Crystal; Space group; Case; experiment; Functional; Remark; Result
HgZnSSe; R3m; -1.2% uniaxial strain along [0001]; -; PET-OMAD-S (machine-learned potential); without LO-TO splitting; highest optical phonon frequency at Γ 273 1/cm
Sb4Se3Te3; #31; +1% biaxial (010) strain at constant perpendicular cell length; unstrained Sb2Se1.5Te1.5 (alloy): optical gap 0.09 eV (optical properties); HSE06@PBE; -; computed band gap 0.65 eV